First-principles data

At the PET-MAD-S 1.6+D3(BJ) (machine-learned potential) level, PtSnTiS6 [P3m1] (+5.4% shear strain between [1-100] and [11-20]) shows an energy relative to the unstrained structure of 9.510 meV/atom and a shear stress of 2.841 GPa.
At the r2SCAN meta-GGA level, SnRh2Ba [R-3m] (+1.5% uniaxial strain along [0001]) shows a lattice parameter a of 4.567 Å, a cell parameter along the c axis of 17.02 Å, a density of 7.481 g/cc, a ⟨dNN⟩ of 2.796 Å, a shortest Ba–neighbor distance in the first coordination shell of 3.200 Å and a maximum first-shell bond length around barium of 3.200 Å.
At the DFT (PBEsol) level, AgLi4NI2 [Immm] shows a bulk modulus B of 29 GPa.
According to DFT (PBEsol), W3Te [Pm-3n] has a bulk modulus B of 248 GPa.
According to r2SCAN meta-GGA, NbLaCa2O6 [R3] (-2% biaxial strain in the (0001) plane) (remark: without LO-TO splitting) has a highest phonon wavenumber at q = 0 (without LO–TO splitting) of 737 cm^-1.
At the DFT (PBEsol) level, GaInAsSb [P4mm] shows a resistivity–mean free path product in the basal plane of 10.69 10⁻¹⁶ Ω m² and a ρλ along the c-axis of 46.87 10⁻¹⁶ Ω m².
According to PET-OMAD-S (machine-learned potential), Hg3S2Te [P63mc] has a mean atomic volume of 28.2 A^3/atom.
According to r2SCAN+D3(BJ)-ATM, RbLiPdF6 [P312] (remark: doubtful) has an average electron effective mass of 6.61 m_0.
According to PBEsol+D3(BJ)-ATM, CuScCl4 [I-4] has a mean clamped-ion dielectric constant of 4.050, a n∞ (orientational average) of 2.013 and a refractive index difference ne − no of 0.120.
At the mBJ level, CdBaPH [P63mc] shows a calculated lowest direct band-gap energy E_dir of 2.154 eV.
According to MACE-MPA-0 (machine-learned potential), Zn2AlBiO6 [R3] has a Hill-averaged shear modulus GH of 38.13 GPa, an aggregate Young's modulus Y (VRH) of 105.3 GPa, an elastic tensor component C11 of 273.6 GPa, an elastic tensor component C12 of 127.1 GPa, an elastic tensor component C13 of 85.95 GPa and an elastic tensor component C33 of 203.6 GPa.
According to SevenNet-0 (machine-learned potential), ZnYP [P-6m2] has an elastic tensor component C44 of 16.50 GPa, a Poisson's ratio (Hill) of 0.424, a longitudinal acoustic velocity (polycrystalline average) of 4.059 km s⁻¹, an aggregate shear-wave velocity VS of 1.472 km s⁻¹ and a ΘD (elastic) of 186.9 K.
At the r2SCAN meta-GGA level, Na3ClBr2 [P-3m1] (at 0.5 GPa) shows a calculated lowest direct band-gap energy E_dir of 5.091 eV.
According to GFN1-xTB (tight binding), B4N2PAs [R3m] (-0.5% uniaxial strain along [0001]) has a mean atomic volume of 9.2 A^3/atom.
At the DFT (PBEsol) level, MgPb4TeSe4 [I4/m] shows a calculated Eg of 0.69 eV.
At the DFT (PBEsol) level, Ag3Cu3NbTa [P4mm] shows a mean atomic volume of 14.9 A^3/atom.